Simulation summary

| compound | space group | case | method | remark | result |
|---|---|---|---|---|---|
| In7NP6 | Imm2 | neutral In vacancy (site 4 of 4), 28-atom cell, from the pure elements | LDA | doubtful: it includes the strain energy of another functional's geometry | formation energy 4.21 eV |
| ZrPtSi (10-10) | #189 | 3.8 Å thick layer | PET-MAD-S 1.6+D3(BJ) (machine-learned potential) | - | surface energy 2.46 J/m² |
| antifluorite dimagnesium carbide (110) | - | 7.7 Å thick layer | PET-OMAD-S (machine-learned potential) | - | surface energy 1.37 J/m² |
| Pt5Al | P-62m | neutral Al vacancy, 36-atom cell, Al-rich | HSE | doubtful: it includes the strain energy of another functional's geometry | formation energy 4.47 eV |
| Ti3WNi2 | #123 | - | r²SCAN | - | density of states within about 0.2 eV of the Fermi level 1.078 states/eV per atom |
| Pd3Au3Ga2 | P-62m | (10-10) surface, 12.2 Å film | r²SCAN | - | density of states within about 0.2 eV of the Fermi level 0.394 states/eV per atom |
| Hf3S4Te2 | P-3m1 | neutral S vacancy (site 2 of 2), 36-atom cell, from the pure elements | rVV10 | - | formation energy 4.47 eV |
| Y2IrPd3Ga4 | #115 | - | r²SCAN | - | density of states within about 0.4 eV of the Fermi level 0.515 states/eV per atom |